Formula  Symmetry  Case  Theory  Remark  Relaxation volume of the defect with charge +3, electron chemical potential at the VBM [Å3]  Relaxation volume for q = +3, E_F at the CBM [Å3]  Strain derivative of the defect formation energy, dE_f/dε, for biaxial tension in the (001) plane, q = +3, E_F at the VBM [meV/%]  Strain sensitivity of the charged-state formation energy at the VBM, q = +3, uniaxial tensile stress along [100], signed per unit tensile strain [meV/%]
wurtzite GaN  P6_3mc  Ir interstitial defect (Ir_i), minimum-energy configuration at every charge state  r²SCAN  not checked against measurements  17.7  34.8  -492  -166